An In atom (bonded to 5 O; to 6 O without the defect; 2.65 Å from the defect) at an O vacancy holding one H (charge +1; as H on metal; the missing O was bonded to 3 In; nearest metals In at 2.3 Å, In at 2.7 Å, In at 2.8 Å, In at 2.8 Å and In at 3.6 Å) in In2O3 (amorphous) was studied in r2SCAN (remark: not checked against measurements; a learned potential made the glass; without the cell's charged background, about 0.2 eV higher per unit of positive charge; with the core hole its sign may differ), where its initial-state contribution to the In 1s binding energy shift from the average over In atoms in the defect-free film equals 0.03 eV and its In 1s binding energy shift in the initial-state approximation, relative to the same atom without the defect equals 0.28 eV.